gas-phase reaction AsH3 + NH3 → AsH2(NH2) + H2; transition-state theory on ωB97M-V//PBE0-D3(BJ) (remark: not checked against measurements; the barrier from the reactants' complex may be much higher); base-10 logarithm of the per-molecule reaction rate in s⁻¹ at 200 °C and p(co-reactant) = 100 Pa -23.9; base-10 logarithm of the per-molecule reaction rate in s⁻¹ at 300 °C and p(co-reactant) = 100 Pa -19.1; base-10 logarithm of the per-molecule reaction rate in s⁻¹ at 400 °C and p(co-reactant) = 100 Pa -15.8
zinc-blende GaAs (F-43m), Mo on Ga's site, charge -1, no free-carrier scattering, 1e20 defects/cm³; r2SCAN + T-matrix and Boltzmann transport (remark: this method missed its lab check on dopants that give free carriers; the change in the bonds probably reaches beyond the atoms calculated); lattice thermal conductivity at 300 K with defect scattering from the mass difference only 39.8 W m-1 K-1
TiI4 adsorbed on Si-terminated C49-TiSi2(021) (axes a < c < b); optB88-vdW//rev-vdW-DF2 (remark: the same calculation in rev-vdW-DF2 missed its lab check on binding energies; the surface itself rearranges); free energy of adsorption with harmonic vibrational contributions at 200 °C and 10 Pa -0.50 eV; free energy of adsorption with harmonic vibrational contributions at 300 °C and 10 Pa -0.22 eV; free energy of adsorption with harmonic vibrational contributions at 400 °C and 10 Pa 0.07 eV
splitting of CH3CH* into CH3* + CH* on the mixed aluminum/cobalt-terminated CoAl(110) surface; harmonic transition-state theory on RPBE//rev-vdW-DF2; log10 of the forward rate coefficient in s⁻¹ at 200 °C -0.8; log10 of the forward rate coefficient in s⁻¹ at 300 °C 1.5; log10 of the forward rate coefficient in s⁻¹ at 400 °C 3.2; log10 of the reverse rate constant in s⁻¹ at 300 °C, per site at unit coverages 1.1
2H-aluminum nitride, point defect As_N, charge +3, spin 1/2, about C1 symmetry, nucleus: Al with 3 N at 1.82 to 1.85 Å and 1 As at 2.51 Å, 2.51 Å from the atom with the most spin; PBEsol on HSE06 geometries; ²⁷Al nuclear quadrupole coupling constant (NQCC) 20.0 MHz; atomic spin population (Voronoi partitioning) 0.050 electrons
GeH3⁻ + SiCl3 fragmentation channel in DEA to gaseous Si(GeH3)Cl3; ωB97M-V//ωB97X-D3(BJ) (remark: not checked against measurements); Eth (thermochemical, 0 K) 1.54 eV
silicon nitride wet-etch step in which water, aided by NH3, cleaves the Si-N bond of the model cluster Si(NH2)3-N(SiH3)2 in aqueous solution, 3 extra explicit H2O, [etchant] = 1 M, associative pathway; ωB97M-V/SMD//B3LYP-D4 (remark: this method missed its lab check; the change with temperature is unreliable; ωB97M-V's Si-N barriers are far below those from measured etch rates); overall free-energy barrier ΔG‡ (80 °C, largest climb from the reactants or any earlier minimum) 89.6 kJ mol⁻¹; log10 of the pseudo-first-order Eyring rate constant per bond in s⁻¹ at 80 °C and 1 mol/L etchant -0.4
CH3C(C)CH(ads) → CH3CC(ads) + CH(ads) on Ni(111); harmonic transition-state theory on r2SCAN+rVV10//rev-vdW-DF2 (remark: the same calculation in rev-vdW-DF2 missed its lab check on barriers); log10 of the forward rate coefficient in s⁻¹ at 200 °C 3.4; log10 of the forward rate coefficient in s⁻¹ at 300 °C 5.1; log10 of the forward rate coefficient in s⁻¹ at 400 °C 6.3; log10 of the reverse rate constant in s⁻¹ at 300 °C, per site at unit coverages 4.5
In-N bond breaking by HF2⁻(aq) in InN modeled as an In(OH)F(H2O)-NHIn(OH)2(H2O) cluster, with 3 extra explicit water molecules and 1 M etchant, route where the new group first attaches to the metal; ωB97M-V/C-PCM//B3LYP-D4 (remark: this method missed its lab check; the change with temperature is unreliable; the metal has fewer neighbors than in many solids, so may react far more easily than its film; the metal may hold too few waters; ωB97M-V's barriers on metals are below measured ones; forms with a further bridge, which can be much lower, were left out); log10 of the pseudo-first-order Eyring rate constant per bond in s⁻¹ at 80 °C and 1 mol/L etchant 1.2
monoclinic hafnium oxide, point defect La_Hf, charge +1, spin 1, about C1 symmetry, nucleus: Hf with 7 O at 2.02 to 2.29 Å, 3.92 Å from the atom with the most spin; r2SCAN on HSE06 geometries (remark: a lower, rearranged state exists; the isotropic part lacks core polarization); ¹⁷⁷Hf isotropic hyperfine parameter a_iso 1.32 MHz; axial part (A∥ − A_iso)/2 of the ¹⁷⁷Hf hyperfine tensor 1.74 MHz
solid Zr2(C8H13O3)2(OiPr)6 (C8H13O3 has SMILES CC([O-])=CC(=O)OC(C)(C)C), crystalline molecular solid, P-1 symmetry, primitive-cell Z = 2; PBE0-D4//rev-vdW-DF2 (remark: the same calculation in rev-vdW-DF2 missed its lab check on differences between like compounds; melting and decomposition are ignored; this method overstates metal-organics' vapor pressures, on average over tenfold; a very soft mode may overstate the entropy and pressure); log₁₀[p_vap(25 °C)/Pa] -3.0; log₁₀[p_vap(125 °C)/Pa] 3.4; log₁₀[p_vap(175 °C)/Pa] 5.6; log₁₀[p_vap(225 °C)/Pa] 7.3; sublimation temperature at 1 Torr vapor pressure 373 K
short-circuited ZrB2(0001)/Al0.75Sc0.25N(0001)/ZrB2(0001) capacitor with a wurtzite film and Zr-terminated electrodes, monodomain layer 8 cation planes thick, lower-fraction cation ordered into zigzag chains, abrupt junctions, ZrB2 (AlB2 prototype) strained to be commensurate with the layer; r2SCAN+rVV10 (remark: not checked against measurements); second in-plane principal strain ε2 of the electrode lattice-matched to the film (tension positive) 1.4 %; maximum principal strain of the electrode matched to the film (tensile positive) 2.0 %
gas-phase reaction SiEtF3 → SiF3 + Et; r2SCAN-D4//PBE0-D3(BJ); BDE at 298 K 375.0 kJ mol⁻¹
Cl⁻ production by DEA to gas-phase WClBr4 with WBr4 as the neutral fragment; PBE0-D3(BJ)//ωB97X-D3(BJ) (remark: not checked against measurements); Eth (thermochemical, 0 K) -0.82 eV
a-SiO2 with a surface OH coverage of 4.1 per nm², reaction [C4H7O2]* + Ru(tmm)(CO)3 → [C4H7O2]Ru(tmm)(CO)2* + CO (Ru(tmm)(CO)3 = tricarbonyl(trimethylenemethane)ruthenium) at a full inhibitor layer of butanoic acid (bound by nPrCOOH + OH* → C4H7O2* + H2O; 3.4 per nm²), less one molecule per cell,, 1.45 nm² supercell; r2SCAN+rVV10 (remark: not checked against measurements; one patch of a glass that a learned potential made; the slab has a lower form); ΔE, separated reactants → adsorbed products 0.70 eV
isolated Ar⁰–Ba⁰ atom pair, sign convention: + for a positive Ba end, state: lowest found; scalar-relativistic r2SCAN; dipole moment at a separation of 3.25 Å -2.12 D; dipole moment at a separation of 3.5 Å -1.88 D; dipole moment at a separation of 3.75 Å -1.56 D; dipole moment at a separation of 4 Å -1.32 D